Simulation summary

With ωB97M-V//r2SCAN+rVV10, we obtain for NiCp2 adsorbed on Si(100)-(2×1), with one H on each dimer atom (coverage 0.85 per nm², reacted: 2 of its C on 1 Si, inserted into a surface bond, and in the adsorbate 2 Ni-C bonds opened, and in the surface 1 Si-Si bond opened) (remark: not checked against measurements; other products may be lower) a ΔE_ads, reactive, from the gas phase (exothermic < 0) of -0.46 eV.
With HSE06-D3//r2SCAN+rVV10, we obtain for hexafluoroacetylacetone (enol) adsorbed on fluorinated monoclinic HfO2(001), with 7.6 bridging F per nm² (coverage 0.95 per nm², reacted: split into C5HO2F6 (on Hf) and H (on O), 1 O-H bond opened) (remark: not checked against measurements; one of several forms of this termination; the surface is metastable, as it has a lower form; other products may be lower) a ΔE_ads, reactive, from the gas phase (exothermic < 0) of -1.46 eV.
Calculations on GaCl3 adsorbed on Si0.5Ge0.5(100)-(2×1), with one H on each dimer atom (coverage 0.82 per nm², reacted: its Ga on 1 Ge, 1 of its Cl on 1 Si, inserted into a surface bond, and in the surface 1 Ge-Si bond opened) with HSE06-D3//r2SCAN+rVV10 (remark: not checked against measurements; one random arrangement of the alloy; counts from the monomer, though the vapour can be largely dimers; other products may be lower) yield a ΔE_ads, reactive, from the gas phase (exothermic < 0) of -1.07 eV.
With HSE06-D3//r2SCAN+rVV10, we obtain for CF on a clean germanium (100) surface, p(2×2) reconstruction with asymmetric (buckled) dimers (coverage 0.78 per nm², reacted: its C on 2 Ge, inserted into a surface bond, and in the surface 1 Ge-Ge bond opened) (remark: the same calculation in r2SCAN+rVV10 missed its lab check; other products may be lower) a ΔE_ads, reactive, from the gas phase (exothermic < 0) of -2.64 eV.
Calculations on the AsH3/NiAl(110) adsorption system with a bare substrate (coverage 1.08 per nm², reacted: split into AsH (on Al and Ni) and 2 × H (on Ni), 2 As-H bonds opened) with vdW-DF2 (remark: the same calculation in r2SCAN+rVV10 missed its lab check; other products may be lower) yield a ΔE_ads, reactive, from the gas phase (exothermic < 0) of -0.59 eV.
With RPBE-D3//r2SCAN+rVV10, we obtain for CF2 on hydroxyl-covered rutile SnO2 (110) with μ1-OH and bridging OH densities of 4.7 and 4.7 nm⁻², respectively (coverage 0.78 per nm², reacted: CHOF2 (with OH from the surface, on Sn)) (remark: not checked against measurements; depends on the slab's thickness; other products may be lower) a ΔE_ads, reactive, from the gas phase (exothermic < 0) of -1.72 eV.
Calculations on SiMe3(NHSiMe3) adsorbed on bare Ir(111) (coverage 0.98 per nm², reacted: split into Si2C4H13N (on Ir) and 2 × CH3 (on Ir), 2 Si-C bonds opened) with rev-vdW-DF2 (remark: the same calculation in r2SCAN+rVV10 missed its lab check; other products may be lower) yield a ΔE_ads, reactive, from the gas phase (exothermic < 0) of -1.10 eV.
Calculations on atomic O adsorbed on 4H-SiC(0001), with one H on each top Si atom (coverage 1.02 per nm², reacted: OH (with H from the surface, on Si)) with ωB97M-V//r2SCAN+rVV10 (remark: not checked against measurements; other products may be lower) yield a ΔE_ads, reactive, from the gas phase (exothermic < 0) of -6.28 eV.
With r2SCAN+rVV10, we obtain for atomic O adsorbed on α-cristobalite SiO2(101) with 4.9 Si-CH3 per nm² (coverage 0.61 per nm², reacted: CH3O (with CH3 from the surface, on Si)) (remark: not checked against measurements; other products may be lower) a ΔE_ads, reactive, from the gas phase (exothermic < 0) of -5.37 eV.
With r2SCAN+rVV10, we obtain for Ta(NMe2)5 adsorbed on hydroxylated monoclinic ZrO2(-111), with 4.5 bridging OH per nm² (coverage 0.75 per nm², reacted: TaC10H31N5 (with H from the surface, on O)) (remark: not checked against measurements; other products may be lower) a ΔE_ads, reactive, from the gas phase (exothermic < 0) of -2.00 eV.
With HSE06-D3//r2SCAN+rVV10, we obtain for SiCl4 on clean amorphous InGaZnO4 (coverage 0.86 per nm², reacted: split into SiCl3 (on O and Zn) and Cl (on Ga), 1 Si-Cl bond opened) (remark: not checked against measurements; one small patch, and a learned potential made the glass; other products may be lower) a ΔE_ads, reactive, from the gas phase (exothermic < 0) of -3.27 eV.
Calculations on EtI adsorbed on bare θ-TaN(0001), ending in Ta (coverage 1.12 per nm², reacted: split into C2H4 (on Ta), I (on Ta) and H (on Ta), 1 C-H and 1 I-C bonds opened) with rev-vdW-DF2 (remark: the same calculation in r2SCAN+rVV10 missed its lab check; the surface is metastable, as it has a lower form; other products may be lower) yield a ΔE_ads, reactive, from the gas phase (exothermic < 0) of -5.42 eV.
With HSE06-D3//r2SCAN+rVV10, we obtain for HCl/hydroxylated bixbyite In2O3(111), bridging OH density 3.4 nm⁻² (coverage 0.56 per nm², reacted: split into Cl (on In) and H (on O), 1 Cl-H bond opened) (remark: not checked against measurements; other products may be lower) a ΔE_ads, reactive, from the gas phase (exothermic < 0) of -2.06 eV.
With rev-vdW-DF2, we obtain for SiMe3Cl adsorbed on bare Co(0001) (coverage 1.19 per nm², reacted: split into SiC2H6 (on Co), CH3 (on Co) and Cl (on Co), 1 Si-C and 1 Si-Cl bonds opened) (remark: the same calculation in r2SCAN+rVV10 missed its lab check; other products may be lower) a ΔE_ads, reactive, from the gas phase (exothermic < 0) of -1.22 eV.
With rev-vdW-DF2//r2SCAN+rVV10, we obtain for HF adsorbed on bare β-Ga2O3(010) (coverage 0.73 per nm², reacted: split into F (on Ga) and H (on O), 1 F-H bond opened) (remark: not checked against measurements; the surface is metastable, as it has a lower form) a ΔE_ads, reactive, from the gas phase (exothermic < 0) of -2.24 eV.
Calculations on SiI4 adsorbed on Ru(0001), with a quarter layer of O in hcp hollows (2×2) (coverage 0.99 per nm², reacted: split into SiI (on O and Ru) and 3 × I (on Ru), 3 I-Si bonds opened) with rev-vdW-DF2 (remark: not checked against measurements; other products may be lower) yield a ΔE_ads, reactive, from the gas phase (exothermic < 0) of -5.60 eV.
Calculations on AlMe3 adsorbed on fluorinated anatase TiO2(101), with 5.2 terminal F and 5.2 bridging F per nm² (coverage 0.86 per nm², reacted: split into AlCH3 (on F) and C2H6 (unbound), 2 Al-C bonds opened and 1 C-C bond formed) with RPBE-D3//r2SCAN+rVV10 (remark: not checked against measurements; electrons probably enter the slab's conduction band, so it's sensitive to the cell and method; counts from the monomer, though the vapour can be largely dimers; other products may be lower) yield a ΔE_ads, reactive, from the gas phase (exothermic < 0) of -3.69 eV.
With vdW-DF2, we obtain for Zr(NMe2)4 adsorbed on bare W(110) (coverage 0.88 per nm², reacted: split into ZrC8H23N4 (on W) and H (on W), 2 C-H bonds opened and 1 Zr-H bond formed) (remark: the same calculation in r2SCAN+rVV10 missed its lab check; other products may be lower) a ΔE_ads, reactive, from the gas phase (exothermic < 0) of -2.08 eV.
With rev-vdW-DF2//r2SCAN+rVV10, we obtain for CF adsorbed on a β-Si3N4(0001) surface terminated with 6.0 NH2 nm⁻² and 6.0 NH nm⁻² (coverage 0.67 per nm², reacted: CH2NF (with NH2 from the surface, on Si)) (remark: not checked against measurements; other products may be lower) a ΔE_ads, reactive, from the gas phase (exothermic < 0) of -2.48 eV.
With r2SCAN+rVV10, we obtain for F2 adsorbed on the hydroxylated α-Al2O3 (0001) surface (15.3 bridging OH nm⁻²) (coverage 0.73 per nm², reacted: split into F (on O) and HF (with H from the surface, unbound), 1 F-F bond opened) (remark: not checked against measurements) a ΔE_ads, reactive, from the gas phase (exothermic < 0) of -2.36 eV.
With vdW-DF2, we obtain for the XeF2 adsorption complex on clean Cu(111) (coverage 1.14 per nm², reacted: split into Xe (unbound) and 2 × F (on Cu), 2 Xe-F bonds opened) (remark: the same calculation in r2SCAN+rVV10 missed its lab check) a ΔE_ads, reactive, from the gas phase (exothermic < 0) of -4.64 eV.
With vdW-DF2, we obtain for HBr(ads) on TiN(111) with NH termination, one NH on every next nitrogen lattice site (coverage 1.08 per nm², reacted: split into Br (unbound) and H (on N), 1 Br-H bond opened) (remark: not checked against measurements; an idealized termination; other products may be lower) a ΔE_ads, reactive, from the gas phase (exothermic < 0) of -0.68 eV.
With RPBE-D3//r2SCAN+rVV10, we obtain for AlMe2Cl adsorbed on bare rutile GeO2(110) (coverage 0.93 per nm², reacted: split into AlCH3Cl (on O) and CH3 (on Ge), 1 Al-C bond opened) (remark: not checked against measurements; depends on the slab's thickness; counts from the monomer, though the vapour can be largely dimers; other products may be lower) a ΔE_ads, reactive, from the gas phase (exothermic < 0) of -3.43 eV.
Calculations on H2S on wurtzite-type ZnO(10-10) bearing 3.0 singly coordinated OH, 3.0 bridging OH and 3.0 molecular H2O per nm² (coverage 0.75 per nm², reacted: split into SH (on Zn) and H (on O), 1 S-H bond opened) with rev-vdW-DF2//r2SCAN+rVV10 (remark: not checked against measurements; other products may be lower) yield a ΔE_ads, reactive, from the gas phase (exothermic < 0) of -0.53 eV.